First-principles data

Al(N(CH3)2)(CH3O) adsorbed on Al-terminated D023-ZrAl3(110) by RPBE//rev-vdW-DF2 (remark: the same calculation in rev-vdW-DF2 missed its lab check) => formation energy referenced to solid Al and gas-phase CH₄, NH₃, H₂O and H₂ 1.70 eV
SiH₃SiH₂ on CH₃-covered, Si-terminated TaSi₂(101̄2) (CH₃ coverage 7.9 nm⁻²), 1.53 nm² cell by rev-vdW-DF2 (remark: this method missed its lab check on clean surfaces; the surface itself rearranges; the layer rearranges into a higher form than its reference, and a lower one may exist; an adsorbed state may be short-lived; the layer has a lower arrangement that the search missed) => formation energy ΔEf with respect to gaseous SiH₄ and H₂ -0.76 eV
H_i near the SiO₂/4H-SiC(0001) and (000-1) interfaces (structure model 3), 4.9 Å into the 4H-SiC from interface 1, the Si face, (0001), of 4H-SiC against SiO2, bonded to 1 C + 1 Si at charge +1, bonded to 3 Si at charge -1, Fermi level at the VBM of 4H-SiC, against H2 molecules by HISS (remark: one site in one model; not checked against measurements) => formation energy, charge state +1 0.30 eV, formation energy, charge state 0 3.14 eV, formation energy, charge state -1 4.67 eV
As vacancy in the interfacial region between Al₂O₃ and the Ga-terminated GaAs(001) substrate, 4.7 Å into the GaAs from interface 1, the upper cation-terminated (001) face of GaAs against Al2O3, at a site bonded to 4 Ga, Fermi level at the VBM of GaAs, against grey As by r2SCAN (remark: one site in one model; not checked against measurements) => formation energy, charge state +2 3.71 eV, formation energy, charge state +1 3.25 eV, formation energy, charge state 0 3.70 eV, formation energy, charge state -1 4.15 eV
CHOH* on Ir(111) at an EtCp precoverage of 1.9 nm⁻², 1.61 nm² cell by optB88-vdW//rev-vdW-DF2 (remark: the same calculation in rev-vdW-DF2 missed its lab check on clean surfaces) => formation energy relative to CH₄(g), H₂O(g) and H₂(g) 1.08 eV
adsorbed AlH(CH₃)₂Cl on Al/Ru-terminated RuAl(110) by optB88-vdW//rev-vdW-DF2 (remark: the same calculation in rev-vdW-DF2 missed its lab check; some starts fell apart, so it may be short-lived) => reaction energy to form it from solid aluminum and gaseous CH₄, HCl and H₂ -2.01 eV
Al(acac)I adsorbed on Al/Cu-terminated η2-CuAl(001) (axes b < c < a), acac: acetylacetonate by RPBE//rev-vdW-DF2 (remark: the same calculation in rev-vdW-DF2 missed its lab check) => formation energy referenced to solid Al and gas-phase CH₄, H₂O, HI and H₂ 2.88 eV
C₂H₅(ads) on PhEt/Mo(110) (PhEt coverage 1.7 nm⁻²), 1.75 nm² cell, PhEt: ethylbenzene by r2SCAN+rVV10//rev-vdW-DF2 (remark: the same calculation in rev-vdW-DF2 missed its lab check on clean surfaces; the search may have missed a lower arrangement of the layer) => formation energy ΔEf with respect to gaseous CH₄ and H₂ 0.59 eV
N_O near the a-HfO₂/a-In₃GaZn₂O₈ interface, 2.6 Å into the amorphous In3GaZn2O8 from interface 1, at a site bonded to 3 In + 1 Zn, Fermi level at the VBM of amorphous In3GaZn2O8, against N2 molecules and O2 molecules by r2SCAN (remark: one site in one model; not checked against measurements) => formation energy, charge state 0 4.91 eV, formation energy, charge state -1 5.47 eV
gallium vacancy near the interface of SiO₂ with the two polar faces of Al₀.₂₅Ga₀.₇₅N, 5.8 Å into the Al0.25Ga0.75N from interface 1, the metal face, (0001), of Al0.25Ga0.75N against SiO2, at a site bonded to 4 N, Fermi level at the VBM of Al0.25Ga0.75N, against α-Ga by HSE06 (remark: one site in one model; a broken-symmetry spin state; a hybrid's energy for a metal is a doubtful reference; not checked against measurements) => formation energy, charge state +1 6.98 eV, formation energy, charge state 0 7.62 eV
near-interface H interstitial in the o-HfO₂(100)/a-SiO₂ stack, 1.8 Å into the amorphous SiO2 from interface 1, bonded to 1 O at charge +1, bonded to 1 Si at charge -1, Fermi level at the VBM of orthorhombic HfO2, against H2 molecules by HSE06 (remark: one site in one model; the H stays a proton, with its electrons on the stack's own atoms; not checked against measurements) => formation energy, charge state 0 1.75 eV
a Ga vacancy near the interface of pseudomorphic Al0.25Ga0.75N on GaN(0001), 6.1 Å into the Al0.25Ga0.75N from interface 2, the N face, (000-1), of GaN against Al0.25Ga0.75N, at a site bonded to 4 N, Fermi level at the VBM of GaN, against α-Ga by HSE06 (remark: one site in one model; a hybrid's energy for a metal is a doubtful reference; not checked against measurements) => formation energy, charge state 0 7.85 eV, formation energy, charge state -1 9.16 eV, formation energy, charge state -2 10.83 eV, formation energy, charge state -3 12.92 eV
indium on the arsenic site near the HfO₂/indium-terminated InAs(001) interface, 5.0 Å into the InAs from interface 2, the lower cation-terminated (001) face of InAs against HfO2, at a site bonded to 4 In, Fermi level at the VBM of InAs, against tetragonal In and grey As by r2SCAN (remark: one site in one model; includes a wider rearrangement of the stack; not checked against measurements) => formation energy, charge state +3 3.06 eV
fluorine incorporated in place of oxygen in an amorphous In-Zn-O network (In-to-Zn ratio of 1 to 2), at an O site originally bonded to Zn at 1.95 Å, In at 2.15 Å, In at 2.23 Å, Zn at 2.46 Å, In at 2.48 Å, Fermi level at the conduction band minimum, against ½F2 and ½O2 by r2SCAN (remark: a learned potential made the glass; not checked against measurements; one site in one model) => formation energy of the defect in the +1 charge state -2.02 eV
H interstitial near where pseudomorphic Al₀.₅Ga₀.₅N meets the (0001) face of GaN, 6.3 Å into the Al0.5Ga0.5N from interface 1, the Ga face, (0001), of GaN against Al0.5Ga0.5N, bonded to 1 Ga + 1 N at charge +1, bonded to 2 Al + 1 Ga at charge -1, Fermi level at the VBM of GaN, against H2 molecules by HSE06 (remark: one site in one model; not checked against measurements) => formation energy, charge state +1 -0.71 eV
W_Ga near the a-HfO₂/a-InGa₃Zn₂O₈ interface, 0.9 Å into the amorphous InGa3Zn2O8 from interface 2, at a site bonded to 4 O, Fermi level at the VBM of amorphous InGa3Zn2O8, against bcc W and α-Ga by r2SCAN (remark: one site in one model; includes a wider rearrangement of the stack; not converged with the cell's size; not checked against measurements) => formation energy, charge state +3 -4.56 eV